Computed values

r²SCAN+U predicts that CdZnNi2Pt2O8 (No. 20) has a bulk modulus K of 175 GPa. ensemble Monte Carlo (on r²SCAN's valleys corrected by HSE06) gives HfSnO4 (No. 13) (bands: hse06, direction: fastest, kelvin: 300, field: 50, length: 50) a MC-simulated electron mobility μ_n along the applied field of 140 cm2/V·s. DFT (PBEsol) predicts that Fe3Al4Si (No. 123) has an E_f of -0.40 eV/atom. phonons at Γ and the response to a field (r²SCAN) gives RaTaNbSe4 (No. 57) a zero-frequency dielectric constant ε(0) given to AMSET of 15.6 and an effective polar-mode energy E_po of 11 meV. hybrid DFT (HSE06) gives BaGe2As2 (No. 105) an E_f of -0.58 eV/atom. DFT (r2SCAN) gives the ordered Ta0.5Nb0.5B2(10-12) surface (No. 191) a work function Φ of 4.36 eV. DFT (r2SCAN) gives Ba2Hf7O16 (No. 148) an E_f of -3.70 eV/atom. hybrid DFT (HSE06) gives ordered Mg0.25Cd0.75Sb (No. 7) a computed E_g^dir of 0.76 eV. Boltzmann equation in r²SCAN+rVV10 gives LuInN2 (No. 166) (temperature: 300) a r²SCAN+rVV10 κ_l,avg at T = 300 K of 16.3 W m-1 K-1, a κ_lat along the lowest-conductivity axis (T = 300 K, BTE, r²SCAN) of 13.43 W m-1 K-1, a max-to-min anisotropy ratio of the phonon thermal conductivity at 300 K from r²SCAN BTE calculations of 1.32, a mean relative phonon linewidth at 300 K (BTE, r2SCAN) of 2.16 % and an off-diagonal fraction κ_OD/κ_L at 300 K (BTE, r2SCAN) of 1.31 %. DFT (r2SCAN) gives CaTi3N4 (No. 194) an average volume per atom of 10.4 Å³/atom. r²SCAN+rVV10 gives BaAg9 (No. 65) an E_f of -0.06 eV/atom. DFT (r2SCAN) predicts that the rock-salt GeS(100) surface has a surface energy γ of 0.09 J/m2. r²SCAN+U gives CoCrB2O6 (No. 15) a rigidity modulus of 173 GPa and an E of 428 GPa. DFT (r2SCAN) predicts that GaN (No. 136) has an electronic part of the relative permittivity at the r²SCAN level of 5.28. Measurements on GaN (P63mc) find an electronic permittivity of 5.35. r²SCAN+U predicts that CsCuO (No. 63) has a D_calc of 4.53 g cm⁻³. hybrid DFT (HSE06) gives SnO (No. 19) a computed E_g^dir of 1.25 eV. Measurements on SnO (P4/nmm) find a smallest direct gap of 2.27 eV.